HfSHBr (space group R3m), sheet, 1 layer / GGA-PBEsol (remark: doubtful) / ionization potential: 6.6 eV
beta-SrSi₂ (space group I4₁/amd, No. 141) / GGA-PBEsol / density of states within about 0.4 eV of the Fermi level: 0.290 states/eV per atom
monoclinic Co₂PtAl₄ (space group C2/m, No. 12) / PBEsol+DMFT / largest lasting moment of a d shell in the paramagnet: 0.098 μB / largest instantaneous moment of a d shell: 1.312 μB / mass enhancement of the quasiparticles: 1.235
monoclinic Sr₂N₂Cl (space group C2/c, No. 15), (010) facet, t_film = 6.1 Å / r²SCAN+SOC / work function: 1.5 eV